First-principles data

With harmonic transition-state theory on rev-vdW-DF2, we obtain for the reaction Ru(CH3)* → Ru(CH2)* + H* on Ru(0001) (remark: this method missed its lab check on barriers) a log10 of the forward rate constant in s⁻¹ (200 °C) of 7.2, a log10 of the forward rate constant in s⁻¹ (300 °C) of 8.0, a log10 of the forward rate constant in s⁻¹ (400 °C) of 8.5 and a log10 of the backward rate constant in s⁻¹ (300 °C, per site at unit coverages) of 7.9.
Calculations on a 180° ferroelectric domain wall lying in the (101̄0) plane of wurtzite MgSe (zigzag-type domain wall, IDB* configuration, strained biaxially by -3% transverse to the polar axis) with HSE06 on r2SCAN+rVV10 geometries (remark: not checked against measurements; small changes of the gap are unreliable) yield a calculated band gap (of a single domain, on the supercell's k-mesh) of 3.7 eV, a calculated band gap (with the walls, on the supercell's k-mesh) of 3.7 eV, a valence band edge relative to a single domain's of -0.01 eV and a conduction band edge relative to a single domain's of 0.04 eV.